{"formula": "Nb2Te3S", "case": "sheet", "xc": "r2SCAN+rVV10", "density of states within about 0.4 eV of the Fermi level [states/eV per atom]": 0.617}
{"formula": "WMoN2", "sg": "P3m1", "case": "In substituting for Mo (site 2 of 2), 12.5% In", "xc": "PBE", "density of states within about 0.4 eV of the Fermi level [states/eV per atom]": 0.372}
{"formula": "GaInNAs", "sg": "P3m1", "case": "Sn_{As} (4-fold site), substitution level 1/8", "xc": "PBEsol", "density of states within about 0.4 eV of the Fermi level [states/eV per atom]": 0.143}
{"formula": "SrAgNiAs2", "sg": "I-4m2", "case": "neutral As-on-Ag antisite, under +2% of biaxial strain in the (001) plane, 25-atom cell", "xc": "PBE", "density of states within about 0.4 eV of the Fermi level [states/eV per atom]": 0.430}
{"formula": "B20 RhGe", "sg": "P213", "xc": "r2SCAN+SOC", "remark": "doubtful", "density of states within about 0.4 eV of the Fermi level [states/eV per atom]": 0.274}
{"formula": "Bi7Si", "sg": "Pm-3m", "xc": "r2SCAN", "density of states within about 0.4 eV of the Fermi level [states/eV per atom]": 0.531}
{"formula": "NbVC", "sg": "P3m1", "case": "neutral V vacancy, 27-atom cell", "xc": "r2SCAN", "density of states within about 0.4 eV of the Fermi level [states/eV per atom]": 0.598}
{"formula": "Sn2Cu3Ni3", "sg": "P-6m2", "case": "Ag_{Cu}, Ag doping level: 11.1%", "xc": "PBE", "density of states within about 0.4 eV of the Fermi level [states/eV per atom]": 0.577}